Q: What does PBEsol+DMFT at 600 K, paramagnetic give for orthorhombic Sr5V6O18 [No. 65] (double counting: following, bands: pbesol, kelvin: 600)?
A: The paramagnet's gap by DMFT is 0.0 eV, the mass enhancement by DMFT is 1.41, the electronic heat capacity coefficient γ by DMFT, per formula unit is 32.6 mJ/(mol K²), the paramagnet's largest lasting local moment along one axis by DMFT is 0.26 μB and the largest instantaneous local moment along one axis by DMFT is 1.53 μB.